Simulation summary

r2SCAN predicts that ZrTiPt in Imma, #74 (remark: metallic, and in good metals electrons carry most of the heat) has an electron thermal conductivity k<sub>e</sub> at 300 K (WF law) of 13 W/mK, a Pugh ratio (K/G) of 2.08, a compressional wave velocity of 5.20 km/s, a shear-wave speed c<sub>s</sub> of 2.81 km/s, a Debye velocity of 3.14 km/s, a Debye temperature of 357 K and a minimum lattice thermal conductivity of 0.88 W/mK.

r2SCAN gives Nb<sub>3</sub>Ni<sub>2</sub> in I4/mmm, #139 a Nb–Ni nearest-neighbor distance of 2.61 Å and a shortest Nb–Nb distance of 2.84 Å.

r2SCAN predicts that Ta<sub>2</sub>BAs in P6<sub>3</sub>/mmc, #194 has a product of resistivity and electron mean free path along the least favourable axis of 29.7 ×10⁻¹⁶ Ω m².

r2SCAN predicts that LaMgInSn in Pmmm, #47 has a theoretical band gap E<sub>g</sub> of 0.0 eV.

r2SCAN predicts that Th(BH<sub>4</sub>)<sub>3</sub> in Fm-3c, #226 has a theoretical band gap E<sub>g</sub> of 0.0 eV.

r²SCAN+rVV10 predicts that C<sub>14</sub>H<sub>10</sub>Cl<sub>4</sub> in P2<sub>1</sub>, #4 has an average net Bader charge per C atom of 0.02 e, an average net Bader charge per H atom of 0.07 e and an average net Bader charge per Cl atom of -0.25 e.

r2SCAN gives Nb<sub>5</sub>GaAs<sub>2</sub> in I4/mcm, #140 a L* (CIELAB colour) of 79, a CIELAB a* of 0.00, a colour coordinate b* of 3 and a C* value in CIELAB color space of 3.

r2SCAN predicts that Ta<sub>2</sub>VPt in P4<sub>2</sub>/mmc, #131 has an enthalpy of formation of -0.5 eV per atom.

r2SCAN predicts that Gd<sub>2</sub>IrPb in P4/mmm, #123 has a hyperbolic bandwidth of 0.08 eV and an average interband ε₂ between 800 and 2500 nm of 40.

r2SCAN predicts that CaHfAsP in R3m, #160 has a wavelength of the dip in reflectivity of 430 nm and a R at the reflectance dip of 28 %.

r²SCAN+U shifted to the HSE06 gap predicts that CoScF5 in C2/c has a n<sub>∞</sub> of 1.50, a high-frequency dielectric constant of 2.27, an optical constant n at 589 nm of 1.52, an optical anisotropy Δn in the long-wavelength limit of 0.052, a Δn at 589 nm of 0.056 and a ν<sub>d</sub> of 63.

r2SCAN predicts that Ac2AlN3 in Cmce has a theoretical smallest valence-to-conduction band separation at the same k-point of 1.75 eV and a theoretical band gap with SOC of 1.62 eV.